DFT results

formula & space group & system & method & remark & result & expt. \\
\hline
Ni5PtSi3 & Amm2 & - & MACE-MPA-0 (machine-learned potential) & - & lowest optical phonon at the zone centre (negative if imaginary) 81.88 cm⁻¹ & - \\
LaY₂O₄ & Cmcm, orthorhombic & -0.75% equibiaxial strain in (001) & DFT (r2SCAN) & - & longest distance from O to its first shell of neighbours 2.566 Å; strain normal to the (001) plane 0.666 % & - \\
Nb₂Re₂S₇Te & Pm, monoclinic & +1.5% uniaxial deformation along [010], cell otherwise fixed & r2SCAN+D3(BJ) & - & hole mass (harmonic mean over directions) 0.966 m_e; energy relative to the unstrained cell 2.747 meV/atom; uniaxial stress, positive in tension 2.987 GPa & - \\
CsHN₂MoO₉ & P2₁/c, monoclinic & - & PET-OMat-S (machine-learned potential) & - & volume 18.2 Å³/atom & - \\
MnZn & P4/mmm, tetragonal & at the lattice parameters of MnAl & TPSS & - & density of states within about 0.2 eV of the Fermi level 0.703 states/eV per atom; mean Fermi velocity 3.735 10⁵ m/s; spin polarisation near the Fermi level -48.44 %; largest spin moment on one atom 2.923 μB & unstrained Mn0.50Zn0.50 (alloy, β1, CsCl type, Pm-3m): ordered moment 3.4 μB (for Mn, canted, total Mn moment, neutron diffraction) \\
C₄H₆N₄O₃Se₂ & P1̄, triclinic & -2.4% equibiaxial strain in (100) & HSE06+D3(BJ) & - & theoretical smallest direct gap 4.269 eV & - \\
ordered BaSn₀.₇₅Ge₂.₂₅ & Cm, monoclinic & -1.6% axial strain in the [001] direction & PET-OMat-S (machine-learned potential) & - & volume 27.0 Å³/atom & - \\
TiCr₃C₂N₂ & C2/m, monoclinic & at the lattice parameters of HfCr₃C₂N₂ & r2SCAN+rVV10 & - & density of states within about 0.2 eV of the Fermi level 0.453 states/eV per atom & - \\
CaO₂ & Pa3̄, cubic & - & r2SCAN+D4 & - & theoretical smallest direct gap 4.003 eV & - \\
WAs & I4₁md, tetragonal & - & DFT (r2SCAN) & - & density 13.22 g/cm³; mean distance to the nearest neighbour 2.555 Å; lattice constant a 3.356 Å; lattice constant c 11.54 Å; mean distance from the W site to its 6 nearest neighbours 2.558 Å & - \\
InZnBi & Cm & - & DFT (r2SCAN) & doubtful: it relaxed to a cell whose proportions differ from the given one's by over 8% & density of states within about 0.2 eV of the Fermi level 0.396 states/eV per atom & - \\
C7H4Br2O & P21/m & +3% biaxial strain in the (010) plane & DFT (LDA) & - & hole mass (harmonic mean over directions) 1.615 m_e & - \\
NbCr₃C₄ & Pm3̄m, cubic & - & PET-OMat-S (machine-learned potential) & - & energy of formation 0.08 eV/atom & - \\
Co₂B & I4/mcm, tetragonal & -0.5% axial strain in the [110] direction & HSE12s & doubtful: it relaxed to a cell whose proportions differ from the given one's by over 8% & theoretical band gap 0.00 eV & unstrained Co2B (I4/mcm): band gap 0 eV (a metal, no gap) \\
Ga2Sb2Te5Se & P1 & - & DFT-PBEsol & - & energy of formation -0.16 eV/atom & - \\
Ag₉Li & Pmmm, orthorhombic & - & PET-MAD-S 1.6 (machine-learned potential) & - & volume 17.2 Å³/atom & - \\
ZrNb₂Si₂C₅ & P3m1, trigonal & P3m1 site ordering, fraction of unlike pairs = 10% & PET-OMat-S (machine-learned potential) & - & energy of formation 0.02 eV/atom & - \\
Ge₆SnSi₃C₆ & Pm, monoclinic & +1% equibiaxial strain in (001) & hybrid DFT (HSE06) & - & theoretical smallest direct gap 0.854 eV; energy relative to the unstrained cell 3.157 meV/atom; mean in-plane stress, positive in tension 3.655 GPa & - \\
V₃GaC & Cmcm, orthorhombic & - & optB88-vdW & doubtful: it includes the strain energy of another functional's geometry & energy of formation -0.44 eV/atom & - \\
AlB5N6 & P3m1 & - & GFN1-xTB (tight binding) & - & volume 6.8 Å³/atom & - \\
RuGa & Immm, orthorhombic & - & optB88-vdW & - & density of states within about 0.2 eV of the Fermi level 0.791 states/eV per atom; mean Fermi velocity 4.069 10⁵ m/s & - \\
CsK₂Cr₃Te₆ & C2/m, monoclinic & ferromagnetic (100) planes stacked antiferromagnetically & hybrid DFT (HSE06) & - & net moment 0.00 μB/atom & - \\
Cs₂RbTl₃I₆ & C2/m, monoclinic & - & DFT-PBEsol & - & volume 46.8 Å³/atom & - \\
CdHfO₃ & R3c, rhombohedral & R3 site ordering, fraction of unlike pairs = 100% & hybrid DFT (HSE06) & - & theoretical band gap 4.05 eV & - \\
L12 Cu₃Au & Pm3̄m, cubic & - & SevenNet-0 (machine-learned potential) & - & longitudinal speed of sound in a polycrystal 4.024 km/s; transverse speed of sound in a polycrystal 1.811 km/s; elastic Debye temperature 255.8 K & Debye temperature 285 K (calorimetric, low-temperature limit) \\
Ru₂Ge₃ & R3̄c, rhombohedral & +1% (101̄0) biaxial strain, out-of-plane dimension fixed & DFT-PBEsol & - & energy relative to the unstrained cell 3.546 meV/atom; mean in-plane stress, positive in tension 3.551 GPa & - \\
9R-BaRuO3 & R-3m & -1% biaxial strain in the (0001) plane & DFT (r2SCAN) & - & density of states within about 0.4 eV of the Fermi level 0.581 states/eV per atom; energy relative to the unstrained cell 2.352 meV/atom; mean in-plane stress, positive in tension -2.430 GPa & - \\
SbTaO₄ & Cmc2₁, orthorhombic & - & SevenNet-l3i5 (machine-learned potential) & doubtful & energy of formation -2.18 eV/atom & - \\
HfZr₂S₃Se₃ & R3, rhombohedral & -1% axial strain in the [112̄0] direction & PET-MAD-S 1.6+D3(BJ) (machine-learned potential) & - & volume 23.7 Å³/atom & - \\
Ti₄CrMoCo₂ & P4/mmm, tetragonal & - & MS-B86bl & - & density of states within about 0.2 eV of the Fermi level 0.792 states/eV per atom; spin polarisation near the Fermi level -26.20 %; largest spin moment on one atom 2.069 μB & - \\
MnFe₄Pt₃ & Pmm2, orthorhombic & - & MACE-MPA-0 (machine-learned potential) & not the ground state & lowest optical phonon at the zone centre (negative if imaginary) 47.33 cm⁻¹ & - \\
Pb₅ZnS₂Te₄ & Cm, monoclinic & - & DFT (r2SCAN) & - & mean electron mass 0.57 m_e & - \\